{"compound": "amorphous InGaZnO4 (cooled at 270 K/ps)", "system": "In atom (with a share of the trapped electrons; neighbours O at 2.06, 2.15 and 2.23 Å; nearest metal Ga at 2.57 Å; 3.79 Å from the defect) at interstitial H (charge -1; as a hydroxyl; nearest metals Zn at 2.6 Å, Zn at 2.7 Å, Zn at 2.8 Å, In at 2.9 Å and In at 3.3 Å)", "method": "r2SCAN", "remark": "a learned potential made the glass; metals trap two of the electrons, and in HSE06 such forms are almost never as stable as charge +1; includes a lasting rearrangement of the glass", "gain of s electrons in the atom's sphere (relative to the same atom without the defect)": 0.17}